Calculated properties

According to PBEsol on HSE06 geometries, a Si dopant on a Ga site paired with a Mn dopant on a Ga site (Si_{Ga}–Mn_{Ga}) in GaN (charge +1, spin 2, about Cs symmetry, nucleus: Ga with 4 N at 1.93 to 1.95 Å, 3.23 Å from the atom with the most spin, mean of 2 alike) has a ⁶⁹Ga quadrupole coupling constant of -2.54 MHz and a Voronoi atomic spin population ρ of 0.016 electrons.

According to DD-PBE0 on HSE06 geometries, a Li interstitial paired with a N dopant on an O site (Li_{i}–N_{O}) in monoclinic Ga2O3 (charge +1, spin 1/2, on the O site with 3 Ga at a mean 1.87 Å, about C1 symmetry, nucleus: Ga with 3 O at 1.84 to 1.87 Å and 1 N at 1.89 Å, 1.89 Å from the atom with the most spin) has a ⁶⁹Ga quadrupole coupling constant of 15.3 MHz and a Voronoi atomic spin population ρ of -0.001 electrons.